Simulation summary

Formula	Symmetry	Case	Theory	Result
Sn2IrMg	No. 63	-3% [001] uniaxial strain	PET-OMat-S (machine-learned potential)	strain energy 5.548 meV atom⁻¹; stress along the uniaxial loading direction (positive for tension) -2.767 GPa
PbNiTeO6	No. 149	-	HSE	theoretical VBM–CBM gap 1.2 eV